When the substitutional Al-P pair (both on Mo sites) in cubic molybdenum [Im$\bar{3}$m] (108-site supercell, pair separation 3.23 Å, lattice-site separation 3.15 Å, 4 common host neighbors) is calculated with RPBE on rescaled r2SCAN geometries (remark: the same calculation in r2SCAN missed its lab check on indium's pairs in Cu and Ag), the binding energy E$_{b}$ (positive values indicate an attractive interaction) is -0.134 eV.